Simulation summary

formula; case; functional; reacting C-H distance at the transition state [Å]; reacting H-Ru distance at the transition state [Å]; reacting C-Ru distance at the transition state [Å]
clean Ru(0001) surface; "reaction Hf(OtBu)4 → C16H35HfO4* + H* (by C-H scission; Hf(OtBu)4 = tetrakis(tert-butoxo)hafnium) at a full inhibitor layer of bis(dimethylamino)dimethylsilane (bound by SiMe2(NMe2)2 → SiC6H17N2* + ½ H2; 1.9 per nm²), less one molecule per cell,, 1.57 nm² surface unit cell"; r2SCAN+rVV10; 1.56; 1.68; 2.29